formula	symmetry	method	result
C6H18I2N2	P21/c	r2SCAN+rVV10	electron density of states mass 1.0 m_e; effective density of conduction states at 300 K 2.6e+19 per cm³; distance to the next conduction band 0.03 eV; hole mass 2.9 m_e; hole density of states mass 4.6 m_e; effective density of valence states at 300 K 2.5e+20 per cm³
manganese dioxide	Pbcn	r2SCAN+U	electron density of states mass 1.9 m_e; effective density of conduction states at 300 K 6.4e+19 per cm³; distance to the next conduction band of its spin 0.18 eV; hole mass 2.0 m_e; hole density of states mass 2.1 m_e; effective density of valence states at 300 K 7.4e+19 per cm³
LaAc3Al4O12	R-3m	r2SCAN meta-GGA	electron density of states mass 0.86 m_e; effective density of conduction states at 300 K 2e+19 per cm³; distance to the next conduction band 0.00 eV; hole mass 1.8 m_e; hole density of states mass 7.8 m_e; effective density of valence states at 300 K 5.4e+20 per cm³
KAmNb4O12	Amm2	r2SCAN meta-GGA	electron density of states mass 6.8 m_e; effective density of conduction states at 300 K 4.4e+20 per cm³; distance to the next conduction band of its spin 0.62 eV; distance to the conduction bottom of the other spin 0.63 eV; hole mass 4.6 m_e; hole density of states mass 5.3 m_e
Y2HfO5	P21/c	r2SCAN meta-GGA	electron density of states mass 3.8 m_e; effective density of conduction states at 300 K 1.8e+20 per cm³; distance to the next conduction band 0.00 eV; hole mass 4.4 m_e; hole density of states mass 5.9 m_e; effective density of valence states at 300 K 3.6e+20 per cm³
CaGe(SO4)3	R3c	r2SCAN meta-GGA	electron density of states mass 0.45 m_e; effective density of conduction states at 300 K 7.6e+18 per cm³; distance to the next conduction band 3.04 eV; hole mass 10 m_e; hole density of states mass 13 m_e; effective density of valence states at 300 K 1.1e+21 per cm³
Li3PaSe4	P2/c	r2SCAN meta-GGA	electron density of states mass 17 m_e; effective density of conduction states at 300 K 1.7e+21 per cm³; distance to the next conduction band 0.00 eV; hole mass 1.1 m_e; hole density of states mass 3.1 m_e; effective density of valence states at 300 K 1.4e+20 per cm³
C17H14ClNO	P21	r2SCAN+rVV10	electron density of states mass 5.1 m_e; effective density of conduction states at 300 K 2.9e+20 per cm³; distance to the next conduction band 0.00 eV; hole mass 4.6 m_e; hole density of states mass 7.6 m_e; effective density of valence states at 300 K 5.2e+20 per cm³
C9H9NO3S	P-1	r2SCAN+rVV10	electron density of states mass 7.3 m_e; effective density of conduction states at 300 K 5e+20 per cm³; distance to the next conduction band 0.45 eV; hole mass 13 m_e; hole density of states mass 10 m_e; effective density of valence states at 300 K 8.3e+20 per cm³
AcRhF7	P21	r2SCAN meta-GGA	electron density of states mass 36 m_e; effective density of conduction states at 300 K 5.4e+21 per cm³; distance to the next conduction band of its spin 0.00 eV; hole mass 15 m_e; hole density of states mass 11 m_e; effective density of valence states at 300 K 8.9e+20 per cm³
CrNb2O6	C2/m	r2SCAN+U	electron density of states mass 4.4 m_e; effective density of conduction states at 300 K 2.3e+20 per cm³; distance to the next conduction band of its spin 0.20 eV; hole mass 27 m_e; hole density of states mass 19 m_e; effective density of valence states at 300 K 2.1e+21 per cm³
Cs4AsH	C2/c	r2SCAN+rVV10	electron density of states mass 0.42 m_e; effective density of conduction states at 300 K 6.9e+18 per cm³; distance to the next conduction band 0.46 eV; hole mass 3.5 m_e; hole density of states mass 5.5 m_e; effective density of valence states at 300 K 3.3e+20 per cm³